Calculations on Sb adatom at a close-packed Nb(110) step with transition-state theory on r²SCAN+rVV10 with PBEsol's prefactor (remark: this method missed its lab check on barriers; the program warned about an electronic state; the slab's magnetism may be an artefact) yield a Γ_hop per path for step descent at 25 °C of 8.4e-07 s⁻¹, a Γ_hop per path for step descent at 100 °C of 0.0041 s⁻¹, a Γ_hop per path for step descent at 250 °C of 67 s⁻¹ and a Γ_hop per path for step descent at 400 °C of 14000 s⁻¹. Calculations on a single manganese adatom at the B-type step edge, with its triangular microfacet, on ruthenium (0001) with transition-state theory on RPBE with PBEsol's prefactor (remark: the same calculation in r2SCAN+rVV10 missed its lab check on barriers) yield a Γ_hop per path for step descent at 25 °C of 440 s⁻¹, a Γ_hop per path for step descent at 100 °C of 40000 s⁻¹, a Γ_hop per path for step descent at 250 °C of 6.8e+06 s⁻¹ and a Γ_hop per path for step descent at 400 °C of 1.2e+08 s⁻¹. Calculations on a single Hf adatom at an A step (with a square microfacet) of Ni(111) with transition-state theory on RPBE (remark: the same calculation in r2SCAN+rVV10 missed its lab check on barriers) yield a Γ_hop per path for step descent at 25 °C of 3.8e-05 s⁻¹, a Γ_hop per path for step descent at 100 °C of 0.073 s⁻¹, a Γ_hop per path for step descent at 250 °C of 400 s⁻¹ and a Γ_hop per path for step descent at 400 °C of 48000 s⁻¹. Calculations on Ir adatom at a close-packed Ag(100) step with transition-state theory on PBEsol with r²SCAN+rVV10's prefactor (remark: the same calculation in r2SCAN+rVV10 missed its lab check on barriers; the adatom is metastable, as it's lower once it enters or rearranges the surface) yield a Γ_hop per path for step descent at 25 °C of 5.7e-18 s⁻¹, a Γ_hop per path for step descent at 100 °C of 5.7e-12 s⁻¹, a Γ_hop per path for step descent at 250 °C of 4e-05 s⁻¹ and a Γ_hop per path for step descent at 400 °C of 0.25 s⁻¹. Calculations on a single Mn adatom at an A step (with a square microfacet) of Os(0001) with transition-state theory on RPBE with r²SCAN+rVV10's prefactor (remark: the same calculation in r2SCAN+rVV10 missed its lab check on barriers) yield a Γ_hop per path for step descent at 25 °C of 1.1e+08 s⁻¹, a Γ_hop per path for step descent at 100 °C of 8.5e+08 s⁻¹, a Γ_hop per path for step descent at 250 °C of 8.4e+09 s⁻¹ and a Γ_hop per path for step descent at 400 °C of 3e+10 s⁻¹. Calculations on a single Mg adatom at an A step (with a square microfacet) of Re(0001) with transition-state theory on PBEsol with r²SCAN+rVV10's prefactor (remark: the same calculation in r2SCAN+rVV10 missed its lab check on barriers) yield a Γ_hop per path for step descent at 25 °C of 53000 s⁻¹, a Γ_hop per path for step descent at 100 °C of 1.9e+06 s⁻¹, a Γ_hop per path for step descent at 250 °C of 1.2e+08 s⁻¹ and a Γ_hop per path for step descent at 400 °C of 1.1e+09 s⁻¹.